First-principles data

a-SiO$_2$ with 4.1 F atoms/nm², etch step (*O)2SiF2 + H2O(g) → (*O)SiF2(OH) + *OH (H2O breaking the Si-O back bond), fourfold-coordinated Si, initially 1.56/1.58 Å from its F neighbors and 1.60/1.61 Å from its O neighbors, 1.61 Å bond dissociates, 1.45 nm² simulation cell / transition-state theory on HSE06-D3(BJ)//r2SCAN+rVV10 (remark: r2SCAN+rVV10 missed its lab check on barriers; one patch of a glass that a learned potential made; one site of one small amorphous model; the surface is metastable, as it has a lower form) / log10(r/s⁻¹) for barrier crossing per vacant site from the gas at 1 Torr and 25 °C: -12.0 / log10(r/s⁻¹) for barrier crossing per vacant site from the gas at 1 Torr and 250 °C: -5.9 / log10(r/s⁻¹) for barrier crossing per vacant site from the gas at 1 Torr and 600 °C: -2.5 / common logarithm of the rate coefficient in s⁻¹ for crossing the barrier from the adsorbed state at 25 °C: -6.6 / common logarithm of the rate coefficient in s⁻¹ for crossing the barrier from the adsorbed state at 250 °C: 1.1
a-InGaZnO$_4$ with 6.9 OH/nm², reaction O-SiH3* + H2O → O-SiH2(OH)* + H2 (co-reactant's ligand exchange; following O-H* + SiH3(NiPr2) → O-SiH3* + HNiPr2; the grafted Si is bonded to one O of the surface), surface supercell of 1.16 nm² / transition-state theory on rev-vdW-DF2//r2SCAN+rVV10 (remark: r2SCAN+rVV10 missed its lab check on barriers; a higher saddle may lie on the way; one patch of a glass that a learned potential made; the barrier may be largely the molecule's release from another site) / log10(rate/s⁻¹) per free site from the gas at 1 Torr, 100 °C: -5.9 / log10(rate/s⁻¹) per free site from the gas at 1 Torr, 200 °C: -4.7 / log10(rate/s⁻¹) per free site from the gas at 1 Torr, 300 °C: -3.9 / log10(rate/s⁻¹) per free site from the gas at 1 Torr, 400 °C: -3.3 / log10 of the rate coefficient in s⁻¹ for crossing the barrier out of the adsorbed state at 100 °C: -4.7 / log10 of the rate coefficient in s⁻¹ for crossing the barrier out of the adsorbed state at 200 °C: -1.1
H-terminated Si(001)-(2×1) under −1.5% biaxial strain, reaction Si3H8(g) + H* → SiH3* + Si2H6(g) (exchange with a surface group; the molecule's Si atom gives one of its own H atoms to the leaving group, and takes the surface's) at a surface Si atom, surface supercell of 2.29 nm² / transition-state theory on rev-vdW-DF2//r2SCAN+rVV10 (remark: not checked against measurements; a higher saddle may lie on the way) / log10(rate/s⁻¹) per free site from the gas at 1 Torr, 400 °C: -9.1 / log10(rate/s⁻¹) per free site from the gas at 1 Torr, 600 °C: -6.7 / log10(rate/s⁻¹) per free site from the gas at 1 Torr, 800 °C: -5.1 / log10(rate/s⁻¹) per free site from the gas at 1 Torr, 1000 °C: -4.0 / log10 of the rate coefficient in s⁻¹ for crossing the barrier out of the adsorbed state at 400 °C: 0.0 / log10 of the rate coefficient in s⁻¹ for crossing the barrier out of the adsorbed state at 600 °C: 3.0
β-phase Si$_3$N$_4$(0001) with surface densities of 6.0 nm⁻² for fluorine and 6.0 nm⁻² for NH, ligand transfer F* + BCl3 → Cl* + BFCl2, which hands Cl to a top Si atom (originally bonded to 3 N and 1 F), cell area 1.50 nm² / transition-state theory on ωB97M-V//r2SCAN+rVV10 (remark: r2SCAN+rVV10 missed its lab check on barriers) / log10(rate/s⁻¹) per free site, from the gas at 1 Torr and 150 °C: -13.4 / log10(rate/s⁻¹) per free site, from the gas at 1 Torr and 250 °C: -10.7 / log10(rate/s⁻¹) per free site, from the gas at 1 Torr and 350 °C: -8.8 / log10 of the unimolecular rate constant in s⁻¹ at 150 °C, adsorbed state to transition state: -7.0 / log10 of the unimolecular rate constant in s⁻¹ at 250 °C, adsorbed state to transition state: -3.5 / log10 of the unimolecular rate constant in s⁻¹ at 350 °C, adsorbed state to transition state: -1.1
clean Si$_{0.5}$Ge$_{0.5}$(001) 2x1, reaction SiH2Cl2(g) → SiHCl2* + H* (dissociative adsorption) at the two atoms of one dimer (bare Si and bare Si), surface supercell of 2.46 nm² / transition-state theory on r2SCAN+rVV10 (remark: this method missed its lab check on barriers; one random arrangement of the alloy) / log10(rate/s⁻¹) per free site from the gas at 1 Torr, 400 °C: 2.4 / log10(rate/s⁻¹) per free site from the gas at 1 Torr, 600 °C: 2.2 / log10(rate/s⁻¹) per free site from the gas at 1 Torr, 800 °C: 2.1 / log10(rate/s⁻¹) per free site from the gas at 1 Torr, 1000 °C: 2.1 / log10 of the rate coefficient in s⁻¹ for crossing the barrier out of the adsorbed state at 400 °C: 10.6 / log10 of the rate coefficient in s⁻¹ for crossing the barrier out of the adsorbed state at 600 °C: 10.9
H/Ge(001)-(2×1), H-covered everywhere but the reaction site, reaction B(CH3)3(g) → B(CH3)2* + CH3* (dissociative adsorption) at the two atoms of one dimer (bare Ge and bare Ge), surface supercell of 2.56 nm² / transition-state theory on rev-vdW-DF2//r2SCAN+rVV10 (remark: r2SCAN+rVV10 missed its lab check on barriers) / log10(rate/s⁻¹) per free site from the gas at 1 Torr, 300 °C: -2.0 / log10(rate/s⁻¹) per free site from the gas at 1 Torr, 400 °C: -1.7 / log10(rate/s⁻¹) per free site from the gas at 1 Torr, 500 °C: -1.4 / log10 of the rate coefficient in s⁻¹ for crossing the barrier out of the adsorbed state at 300 °C: 5.8 / log10 of the rate coefficient in s⁻¹ for crossing the barrier out of the adsorbed state at 400 °C: 6.4 / log10 of the rate coefficient in s⁻¹ for crossing the barrier out of the adsorbed state at 500 °C: 6.9